Calculated properties

Calculations on the band of the Si-O stretch of OH bonded to Si (mixed with the motion of the slab's own bonds; one mode per cell) at the reacting site before the step O-MoCl4* + H2S → O-MoCl3(SH)* + HCl (earlier: MoCl5 binds at O-H and loses Cl as HCl) on α-cristobalite SiO2(101) with 4.9 single silanols per nm² (1.6 nm² cell) with DFT (PBEsol) yield a mean length of the stretching bonds of 1.640 Å. With DFT (PBEsol), we obtain for the band of the O-H stretch of OH bonded to two Zn (one mode per cell) at the reacting site after the step O-H* + O-AlMe2* → (O)2AlMe* + CH4 (earlier: AlMe3 monomer binds at O-H and loses Me as CH4) on amorphous InGaZnO4 surface carrying 6.9 × 10¹⁴ OH/cm² (1.2 nm² surface cell) (remark: one small patch, and a learned potential made the glass; another conformer than in r2SCAN+rVV10; the product may have lower forms) a mean length of the stretching bonds of 0.978 Å. Calculations on the band of the symmetric C-H stretch of CH3 bonded to C (one mode per cell) at the reacting site after the step N-H* + Si(nPr)(OMe)3 → N-Si(nPr)(OMe)2* + MeOH on β-Si3N4(0001) surface terminated with 6.0 NH2 and 6.0 NH per nm² (1.5 nm² surface cell) with r²SCAN+rVV10 (remark: the product may have lower forms) yield a mean length of the stretching bonds of 1.095 Å and a Cartesian force constant between the bond's two atoms (along the bond) of 29.3 eV/Å². Calculations on the band of the antisymmetric Hf-O stretch of O bonded to two Hf (one mode per cell) at the reacting site before the step O-HfCl3* + H2O → O-HfCl2(OH)* + HCl (earlier: HfCl4 binds at O-H and loses Cl as HCl) on amorphous HfO2 surface carrying 6.7 × 10¹⁴ OH/cm² (1.2 nm² surface cell) with rev-vdW-DF2 (remark: one small patch, and a learned potential made the glass) yield a mean length of the stretching bonds of 1.914 Å. Calculations on the band of the Si-Cl stretch of Cl bonded to Ir and Si (mixed with the symmetric Ir-Si stretch of SiH bonded to Cl and two Ir; the higher in wavenumber of 2 such; one mode per cell) at the reacting site before the step SiH2Cl* → SiH2* + Cl* (earlier: SiH2Cl2 dissociates at its bond to Cl) on bare iridium (111) substrate (1.0 nm² surface cell) with DFT (PBEsol) (remark: one H had left the Si atom beforehand, which the equation doesn't show) yield a mean length of the stretching bonds of 2.162 Å. With r²SCAN+rVV10, we obtain for the band of the C-H stretch of CH3 bonded to N (mixed with the antisymmetric C-H stretch of CH3 bonded to N; the 3rd highest in wavenumber of 7 such; one mode per cell) at the reacting site after the step Ta(NMe2)5 → Ta(NMe2)4* + NMe2* on bare ruthenium (0001) substrate (1.0 nm² surface cell) (remark: the product may have lower forms) a mean length of the stretching bonds of 1.096 Å, a Cartesian force constant between the bond's two atoms (along the bond) of 28.8 eV/Å² and a share of the named motion in the band of 62 %. Calculations on the band of the S-H stretch of SH bonded to three Mo (one mode per cell) at the reacting site after the step H2S → SH* + H* (H2S dissociates at a bond to H) on Mo(110), with half a layer of O in threefold hollows (2×1) (1.1 nm² cell) with DFT (PBEsol) (remark: the product may have lower forms) yield a mean length of the stretching bonds of 1.379 Å. Calculations on the band of the Si-Si stretch of SiH3 bonded to Si (mixed with the motion of the slab's own bonds; one mode per cell) at the reacting site after the step SiH3Cl(g) → SiH3* + Cl* (at the two atoms of one dimer (bare Si and bare Si)) on Si(001)-(2×1):H surface (termination intact outside the sites involved) (2.4 nm² surface cell) with r²SCAN+rVV10 (remark: the product may have lower forms) yield a mean length of the stretching bonds of 2.335 Å, a Cartesian force constant between the bond's two atoms (along the bond) of 9.0 eV/Å² and a share of the named motion in the band of 72 %. Calculations on the band of the symmetric Mo-F stretch of F bonded to Mo (mixed with the Al-O stretch of O bonded to three Al and Mo; one mode per cell) at the reacting site after the step MoF6 → MoF5* + F* on bare α-Al2O3(0001) slab (1.4 nm² surface cell) with r²SCAN+rVV10 (remark: the product may have lower forms) yield a mean length of the stretching bonds of 1.844 Å and a Cartesian force constant between the bond's two atoms (along the bond) of 22.9 eV/Å². Calculations on the band of the antisymmetric Rh-C stretch of C bonded to O and three Rh (mixed with the skeletal bend at C bonded to O and three Rh; one mode per cell) at the reacting site after the step Ni(CO)4 → Ni(CO)3* + CO* on bare Rh(111) (1.0 nm² cell) with rev-vdW-DF2 (remark: the product may have lower forms) yield a mean length of the stretching bonds of 2.076 Å. Calculations on the band of the O-H stretch of OH bonded to Si (3 modes per cell) at the reacting site before the step O-H* + HfCl4 → O-HfCl3* + HCl on Si0.5Ge0.5(100) decorated with OH on each dimer's Si atom and H on its Ge atom, zigzag along the row (1.2 nm² surface cell) with DFT (PBEsol) (remark: one random arrangement of the alloy) yield a mean length of the stretching bonds of 0.973 Å. Calculations on the band of the antisymmetric Al-F stretch of F bonded to two Al (one mode per cell) at the reacting site after the step MoF6 → MoF5* + F* on bare aluminum (111) substrate (1.1 nm² surface cell) with r²SCAN+rVV10 (remark: the product may have lower forms) yield a mean length of the stretching bonds of 1.884 Å and a Cartesian force constant between the bond's two atoms (along the bond) of 5.0 eV/Å².